Computed values

Task: estimate the RPBE-D3//r2SCAN+rVV10 result for EtI adsorbed on hydroxylated monoclinic HfO2(-111), with 2.3 terminal OH and 2.3 bridging OH per nm² (intact molecule, surface coverage 0.76 nm^-2) (remark: not checked against measurements).
Answer: adsorption energy (negative if bound) -0.72 eV

Q: What does vdW-DF2 give for SiH2I2 on an otherwise clean W(110) surface (intact molecule, surface coverage 0.88 nm^-2) (remark: the same calculation in r2SCAN+rVV10 missed its lab check; at best metastable, as a reacted form is lower in r2SCAN+rVV10)?
A: The adsorption energy (negative if bound) is -1.91 eV.

Q: What does RPA@PBEsol//r2SCAN+rVV10 give for NH3 on an otherwise clean Cu(100) surface (intact molecule, surface coverage 0.99 nm^-2) (remark: this method missed its lab check)?
A: The adsorption energy (negative if bound) is -0.64 eV.

Q: What does rev-vdW-DF2 give for H2O on unpassivated RuAl(110) (intact molecule, surface coverage 1.00 nm^-2) (remark: the same calculation in r2SCAN+rVV10 missed its lab check)?
A: The adsorption energy (negative if bound) is -0.54 eV.

Q: What does optB88-vdW//rev-vdW-DF2 give for CH3N(CH3)CH2C(CH3)O on Ni/Si-terminated NiSi(111) (remark: the same calculation in rev-vdW-DF2 missed its lab check)?
A: The adsorption energy (negative if bound) is -2.80 eV and the formation energy (against CH4(g), H2O(g), NH3(g) and H2(g)) is 2.54 eV.

Task: estimate the rev-vdW-DF2//r2SCAN+rVV10 result for InCl3 on the bare surface of amorphous InGaZnO4 (intact molecule, surface coverage 0.86 nm^-2) (remark: not checked against measurements; one small patch, and a learned potential made the glass; counts from the monomer, though the vapour can be largely dimers).
Answer: adsorption energy (negative if bound) -2.91 eV

Q: What does r2SCAN+rVV10 give for tricarbonyl(2,3-dimethylbutadiene)ruthenium adsorbed on hydroxylated anatase TiO2(001), with 4.7 terminal OH per nm² (intact molecule, surface coverage 0.78 nm^-2) (remark: not checked against measurements; the real surface's reconstruction is left out)?
A: The adsorption energy (negative if bound) is -0.79 eV.

Task: estimate the rev-vdW-DF2 result for SiH2I2 adsorbed on Si-terminated tetragonal MoSi2(112) (remark: this method missed its lab check).
Answer: adsorption energy (negative if bound) -0.64 eV and formation energy (against HI(g), SiH4(g) and H2(g)) -1.97 eV